Calculated properties

AgZn6Al17O32 in P-42m was studied in r2SCAN, where its rigidity modulus equals 103 GPa and its Young modulus equals 265 GPa.

Within r2SCAN, v<sub>Zn</sub>[0] in cubic Sc<sub>2</sub>AuZn in Fm-3m is found to have a net moment change per monovacancy (ΔM<sub>vac</sub>) of 0.00 Bohr magnetons.

Within r2SCAN+rVV10, tetragonal Ca<sub>10</sub>Sb<sub>2</sub>Te<sub>7</sub> in I-4m2 is found to have a total magnetic moment per atom of 0.0 μB/atom.

Within r2SCAN+rVV10, LaNbO4 in C2/c is found to have a ΔH<sub>f</sub> of -3.5 eV per atom.